| Compound | Case | Method | Bader charge of the reacting Ru atom at the transition state [e] | Bader charge of the reacting C atom at the transition state [e] | Bader charge of the reacting H atom at the transition state [e] |
|---|---|---|---|---|---|
| clean Ru(0001) surface | reaction Hf(OtBu)4 → C16H35HfO4* + H* (by C-H scission; Hf(OtBu)4 = tetrakis(tert-butoxo)hafnium) at a full inhibitor layer of aniline (bound by aniline → C6H6N* + ½ H2; 1.9 per nm²), surface cell area 1.57 nm² | r2SCAN+rVV10 | 0.10 | -0.18 | -0.07 |